| compound | case | theory | remark | electronic free energy relative to AcBbA BcCaB stacking with 3×10¹³ holes per cm² [meV per unit cell] | electronic free energy relative to AcBbA BcCaB stacking with 1×10¹³ holes per cm² [meV per unit cell] | electronic free energy relative to AcBbA BcCaB stacking with 0.3×10¹³ holes per cm² [meV per unit cell] | electronic free energy relative to AcBbA BcCaB stacking with no carriers [meV per unit cell] | electronic free energy relative to AcBbA BcCaB stacking with 0.3×10¹³ electrons per cm² [meV per unit cell] | electronic free energy relative to AcBbA BcCaB stacking with 1×10¹³ electrons per cm² [meV per unit cell] |
|---|---|---|---|---|---|---|---|---|---|
| bilayer of α-In2Se3-type In2S3 (fourfold side down) on α-In2Se3-type In2S3 (fourfold side up) midway between AcBbA BcCaB and AcBbA CaAbC stacking | stacking read from the bottom up, capitals denote anions, electrostatically doped in a symmetric double-gate geometry, carrier temperature 300 K, ions clamped | rev-vdW-DF2 | not checked against measurements | 19.72 | 20.09 | 20.14 | 20.14 | 20.17 | 20.18 |
| bilayer of α-In2Se3 (fourfold side down) on α-In2Se3 (fourfold side up) midway between AcBbA BcCaB and AcBbA CaAbC stacking | stacking read from the bottom up, capitals denote anions, electrostatically doped in a symmetric double-gate geometry, carrier temperature 300 K, ions clamped | LDA | not checked against measurements | 21.12 | 21.49 | 21.53 | 21.54 | 21.54 | 21.51 |